Computed values

According to WC, ordered NaTa0.5Nb0.5O3 [No. 25] (remark: doubtful) has an electron effective mass m* of 0.41 m₀.

At the r2SCAN+rVV10 level, Al2AsSb [R3m] shows an electron effective mass m* of 0.13 m₀.

According to GGA-PBE, BaSnZr2O6 [Pmm2] (-1.2% biaxial strain in the (010) plane) has an electron effective mass m* of 0.80 m₀.

At the PET-MAD-S 1.6 (machine-learned potential) level, Hf4RuN5 [No. 139] (remark: without LO-TO splitting) shows an ω_max(Γ) of 635 cm-1.

According to TASK, Ca2H3NO6 [P-62m] has an electron effective mass m* of 2.57 m₀.

According to GGA-PBE, Sc6GaN7 [R-3m] has a mean atomic volume of 11.2 A^3/atom.

According to r²SCAN, 2H-SiC [P63mc] (started as wurtzite) (remark: doubtful: it includes the strain energy of another functional's geometry) has a relative energy E_rel (reference: P63mc structure) of 4.21 meV per atom.

According to GGA-PBE, B20 NiSi [P213] (+4.5% uniaxial strain along [110], other dimensions held) has a density of electronic states g(E) within roughly 0.2 eV on either side of the Fermi level of 0.373 states/eV per atom and a uniaxial stress (tension positive) of 9.146 GPa.

According to GFN1-xTB (tight binding), HfTi3O8 [C2/m] (+4.5% biaxial strain in the (100) plane) has a strain-induced change in total energy of 28.81 meV per atom and a mean biaxial stress (tension positive) of 10.20 GPa.

According to GGA-PBE, MnNbSe4 [P-6m2] (remark: doubtful: it includes the strain energy of another functional's geometry) has a formation energy per atom of -0.62 eV per atom.

According to GGA-PBE, TiHf3C3N [No. 160] (-1% (0001) biaxial strain) has a unit-cell edge length a of 3.195 Å, a lattice parameter c of 31.54 Å, a mass per unit volume of 11.31 g/cm³, a mean NN distance of 2.239 Å, a min. Ti–1NN distance of 2.201 Å and a d_max from Ti to its first coordination shell of 2.243 Å.

At the GGA-PBEsol level, D019 lanthanum trialuminide shows a density of electronic states g(E) within roughly 0.2 eV on either side of the Fermi level of 0.319 states/eV per atom.